Computed values

Within HSE06, O'-form P₂O₅ is found to have an ε_inf of 2.58, an index of refraction (n) of 1.61, a n_max − n_min of 0.026, a below-gap reflectance of 0.054 and an electronic dipole polarizability of 6.53 Å³ per formula unit. In experiments on it, the refractive index is 1.545 (orthorhombic, form of density 3.0 g/cm3). In experiments on P2O5 (tetragonal), the size of the birefringence is 0.025.
Within r2SCAN, V2MoO8 in C2/m (remark: has imaginary modes; without LO-TO splitting) is found to have a highest-frequency Γ mode without LO–TO splitting of 967 cm^-1.
Electron carriers in chalcopyrite AgGaSe₂ in I4̄2d was studied in r2SCAN+SOC, where its thermopower S with 1e+18 carriers/cm³ at 300 K equals -207 μV/K and its thermopower S with 1e+19 carriers/cm³ at 300 K equals -69 μV/K.
Positive charge carriers (holes) in tetragonal Hf₃ZrO₈ in I4̄2m was studied in r2SCAN+SOC, where its thermopower S with 1e+18 carriers/cm³ at 600 K equals 868 μV/K, its thermopower S with 1e+19 carriers/cm³ at 600 K equals 669 μV/K, its thermopower S with 1e+20 carriers/cm³ at 600 K equals 471 μV/K and its thermopower S with 1e+21 carriers/cm³ at 600 K equals 275 μV/K.
Within r2SCAN+rVV10, hexagonal Nd₃AgSiSe₇ in P6₃ is found to have a vibrational free energy at 50 K of 27 meV atom⁻¹, a vibrational free energy at 100 K of 22 meV atom⁻¹, a vibrational free energy at 200 K of -1 meV atom⁻¹, a vibrational free energy at 298 K of -35 meV atom⁻¹, a vibrational free energy at 600 K of -182 meV atom⁻¹ and a vibrational free energy at 1000 K of -437 meV atom⁻¹.
Within r2SCAN+SOC, Cu2GaAlTe4 in I-4 (remark: The undoped crystal's own electrons and holes change the coefficient by 10 μV/K or more up to 10¹⁸ per cm³ at 900 K, and the second set's often at heavier doping and lower temperature too. Those values hang on the gap, and on giving electrons and holes the same relaxation time. r2SCAN usually makes a gap too narrow. HSE06 gives these bands a gap of 1.39 eV) is found to have an undoped electrical conductivity over relaxation time along the a axis at 600 K of 0.0014 ×10¹⁸ per Ω m s, an undoped electrical conductivity over relaxation time along the a axis at 900 K of 0.041 ×10¹⁸ per Ω m s, a relaxation-time-normalized electrical conductivity of the undoped crystal parallel to the c axis at 600 K of 0.0013 ×10¹⁸ per Ω m s and a relaxation-time-normalized electrical conductivity of the undoped crystal parallel to the c axis at 900 K of 0.037 ×10¹⁸ per Ω m s.
vacancy-ordered double perovskite Rb₂TiBr₆ was studied in r2SCAN+SOC, where its intrinsic S at T = 900 K (DOS scattering model) equals 797 μV/K.
orthorhombic MgCd₃Te₄ in Amm2 was studied in r2SCAN+rVV10, where its root-mean-square displacement of magnesium atoms along a at 298 K equals 0.144 angstrom, its root-mean-square displacement of magnesium atoms along b at 298 K equals 0.149 angstrom, its 298 K rms displacement ⟨u_c²⟩^(1/2) of magnesium atoms equals 0.146 angstrom, its root-mean-square displacement of cadmium atoms along a at 298 K equals 0.154 angstrom, its root-mean-square displacement of cadmium atoms along b at 298 K equals 0.158 angstrom and its 298 K rms displacement ⟨u_c²⟩^(1/2) of cadmium atoms equals 0.157 angstrom.
Within r2SCAN+SOC, hexagonal ThRh₂ in P6₃/mmc (remark: The undoped crystal's own electrons and holes change the coefficient by 10 μV/K or more up to 10²¹ per cm³ at 300 K, up to 10²¹ at 600 K and up to 10²¹ at 900 K, and the second set's often at heavier doping and lower temperature too. Those values, of which some even have their sign reversed, hang on the overlap, and on giving electrons and holes the same relaxation time. HSE06 gives these bands no gap) is found to have a Seebeck coefficient at zero doping and T = 300 K of -5 μV/K, a Seebeck coefficient at zero doping and T = 600 K of -5 μV/K and a Seebeck coefficient at zero doping and T = 900 K of -6 μV/K.
Within r2SCAN+SOC, electrons in 1T-PtS2 in P-3m1 (remark: The undoped crystal's own electrons and holes change the coefficient by 10 μV/K or more up to 10¹⁹ per cm³ at 900 K, and the second set's often at heavier doping and lower temperature too. Those values hang on the gap, and on giving electrons and holes the same relaxation time. r2SCAN usually makes a gap too narrow. HSE06 gives these bands a gap of 1.30 eV) is found to have a thermopower S with 1e+18 carriers/cm³ at 900 K of -284 μV/K, a thermopower S with 1e+19 carriers/cm³ at 900 K of -532 μV/K, a thermopower S with 1e+20 carriers/cm³ at 900 K of -383 μV/K and a thermopower S with 1e+21 carriers/cm³ at 900 K of -201 μV/K.
rhombohedral Ba₄HfS₆ in R3̄c was studied in r2SCAN+rVV10, where its mean onsite force constant of the barium atoms equals 76 N/m, its mean onsite force constant of the hafnium atoms equals 173 N/m and its mean onsite force constant of the sulfur atoms equals 91 N/m.
Within r2SCAN, triclinic Gd₃NbO₇ in P1̄ is found to have a root-mean-square displacement of gadolinium atoms along a at 298 K of 0.066 angstrom, a root-mean-square displacement of gadolinium atoms along b at 298 K of 0.069 angstrom, a 298 K rms displacement ⟨u_c²⟩^(1/2) of gadolinium atoms of 0.072 angstrom, a root-mean-square displacement of niobium atoms along a at 298 K of 0.057 angstrom, a root-mean-square displacement of niobium atoms along b at 298 K of 0.064 angstrom and a 298 K rms displacement ⟨u_c²⟩^(1/2) of niobium atoms of 0.071 angstrom.
Within r2SCAN+SOC, hexagonal Sr₂Zn₂Sb₂O in P6₃/mmc (remark: The undoped crystal's own electrons and holes change the coefficient by 10 μV/K or more up to 10¹⁸ per cm³ at 900 K, and the second set's often at heavier doping and lower temperature too. Those values hang on the gap, and on giving electrons and holes the same relaxation time. r2SCAN usually makes a gap too narrow. HSE06 gives these bands a gap of 0.94 eV) is found to have a σ/τ (undoped, 600 K) of 0.0053 ×10¹⁸ per Ω m s and a σ/τ (undoped, 900 K) of 0.097 ×10¹⁸ per Ω m s.
Within r2SCAN+SOC, electron carriers in tetragonal Zn₂SnSiP₄ in I4̄ is found to have a thermopower S with 1e+18 carriers/cm³ at 600 K of -523 μV/K, a thermopower S with 1e+19 carriers/cm³ at 600 K of -331 μV/K, a thermopower S with 1e+20 carriers/cm³ at 600 K of -182 μV/K and a thermopower S with 1e+21 carriers/cm³ at 600 K of -100 μV/K.
triclinic CeHf₇O₁₆ in P1̄ (at 600 K) was studied in r2SCAN, where its cubic-to-harmonic force ratio in percent at classical thermal displacements equals 17 and its Γ_4ph as a percentage of Γ_total for heat-carrying phonons equals 12.
tetragonal PtSe in P4₂/mmc was studied in r2SCAN, where its E_hull equals 17 meV atom⁻¹, its cohesive energy per atom equals 4.48 eV/atom, its density ρ equals 10.51 g/cm3 and its formation energy with SOC equals -0.342 eV/atom.
orthoenstatite-type MgGeO₃ was studied in r2SCAN, where its wavenumber of the most intense infrared band equals 756 cm^-1, its integrated IR intensity (strongest peak) equals 413 km/mol, its sum of IR intensities equals 2892 km/mol and its largest ωLO among the polar modes equals 921 cm^-1.
Within r2SCAN, monoclinic TaVO₅ in P2₁/c is found to have an electron polaron coupling constant α of 2.43, an electron polaron binding energy of 195 meV, an electron-polaron mass m_pol of 1.3 m_0, a hole polaron coupling constant (Froehlich alpha) of 5.51 and an average ħω_LO of 78 meV.
tetragonal Ge₃Si in P4̄m2 was studied in r2SCAN, where its specific heat (300 K) equals 0.363 J/g·K.
cubic Ga₄As₃P in P4̄3m was studied in r2SCAN, where its frequency of the most intense Raman mode equals 264 cm^-1, its percentage contribution of the strongest mode to the total integrated Raman intensity equals 59, its scattering efficiency of the strongest Raman-active phonon equals 2000 ×10⁻⁹ per cm per sr, its spectrally integrated Raman efficiency (all bands) equals 3400 ×10⁻⁹ per cm per sr and its mean ε∞ equals 10.92. Experiment gives GaP0.25As0.75 (alloy) an electronic permittivity of 10.087 (single crystal, 87 K, infrared optical measurement).
orthorhombic Sr₃GaP₃ in Cmce was studied in r2SCAN+SOC (remark: The undoped crystal's own electrons and holes change the coefficient by 10 μV/K or more up to 10¹⁸ per cm³ at 900 K, and the second set's often at heavier doping and lower temperature too. Those values hang on the gap, and on giving electrons and holes the same relaxation time. r2SCAN usually makes a gap too narrow. HSE06 gives these bands a gap of 1.37 eV), where its intrinsic carrier conc. (T = 600 K) equals 3.4e+15 cm⁻³ and its intrinsic carrier conc. (T = 900 K) equals 2.1e+17 cm⁻³.
cubic CdZn₃Te₄ in P4̄3m was studied in HSE06+SOC, where its intrinsic carrier conc. (T = 900 K) equals 3.4e+14 cm⁻³.
Within r2SCAN, YAgCr2O8 in I-4 is found to have a 298 K rms displacement ⟨u_c²⟩^(1/2) of oxygen atoms of 0.102 angstrom and a root-mean-square displacement of oxygen perpendicular to the c axis at 298 K of 0.097 angstrom.
Within r2SCAN+rVV10, monoclinic ZnSiP in Cm (at 300 K) is found to have a median speed of the phonons responsible for heat conduction along the easiest heat-flow direction of 2.9 km s⁻¹ and a median lifetime of heat-carrying phonons along the direction of highest thermal conductivity of 7.2 ps.